Calculated properties

| Formula | Symmetry | Functional | Result |
|---|---|---|---|
| trigonal U2AsN2 | P-3m1, #164 | DFT (r2SCAN) | per-atom electron population of the occupied As(4p) states 3.4; barycentre of the filled part of the As 4p band referenced to the Fermi energy -2.25 eV; per-atom electron population of the occupied N(2p) states 3.7; barycentre of the filled part of the N 2p band referenced to the Fermi energy -3.86 eV |
| LiCmOSe | P4/nmm | DFT (r2SCAN) | per-atom electron population of the occupied Se(4p) states 5.0; VBM-referenced center of mass of the occupied Se 4p partial DOS -1.48 eV |